Computed values

According to r²SCAN-D4/SMD//B3LYP-D4, the aqueous cleavage of the Si-N bond of Si(OH)3-NHSiH3 (a cluster model of silicon nitride) by water (helped by acetic acid) (3 further explicit waters, etchant at 1 mol/L, associative path) (remark: this method missed its lab check; the change with temperature is unreliable; ωB97M-V's Si-N barriers are far below those from measured etch rates) has a per-bond log10 TST rate (rate in s⁻¹) for 1 M etchant at T = 80 °C of 5.2. At the ωB97X-D3(BJ) level, the transition state of the gas-phase silylation SiF4 + Si2H6 → SiH3SiF3 + SiH3F (singlet path) shows a length of the breaking Si–F bond of 1.81 Å, a Si-F Mayer bond order (breaking bond) of 0.65, a breaking Si–Si bond length of 2.58 Å, a MBO(Si–Si) for the bond being broken of 0.55, an interatomic distance of the nascent Si-Si bond of 2.53 Å and a Mayer bond order of the forming Si-Si bond of 0.53. According to ωB97M-V/SMD//B3LYP-D4 with no outer waters, aqueous [Mo(NO3)(H2O)5]²⁺ (octahedral, quartet, ligand bound by 1 O; ligand, in any protonation state: nitrate) has a HOMO energy of -9.403 eV, an energy of the lowest unoccupied molecular orbital (which may be diffuse) of -0.063 eV, a solvation energy from a continuum solvent model of -1052.0 kJ mol⁻¹ and a dipole moment relative to the centre of mass of 22.25 D. According to r²SCAN+rVV10, wurtzite AlN co-doped with Mg (25% of cation sites) and Ta (12.5% of cation sites) ((0001) film at 0% biaxial strain, one quasi-random Al30Mg12Ta6N48 cell) (remark: not checked against measurements) has a unit-cell edge length a of 3.218 Å and a c of 5.051 Å.